Computed values

HSE06 gives O vacancy with 2 added F atoms near the monoclinic HfO2(001)/amorphous SiO2 interface (interface 2, 0.8 Å deep in the monoclinic HfO2) (remark: one site in one model; a lower state of another sort isn't counted; not checked against measurements) a binding energy (positive if bound) relative to 2 separate atoms of interstitial F 3.4 Å into the monoclinic HfO2 (Fermi level at the VBM of monoclinic HfO2) of 6.18 eV and a binding energy (positive if bound) relative to 2 separate atoms of interstitial F 3.4 Å into the monoclinic HfO2 (Fermi level at mid-gap of monoclinic HfO2) of 6.18 eV.